Simulation summary

[r2SCAN] In3P2As in Imm2: polycrystalline shear modulus in the Voigt-Reuss-Hill approximation = 32.46 GPa, Hill Young's modulus E_H = 83.41 GPa, Poisson's ratio ν_H in the Hill approximation = 0.285, Vickers hardness (empirical model) = 4.901 GPa, v_L (polycrystal) = 4.645 km/s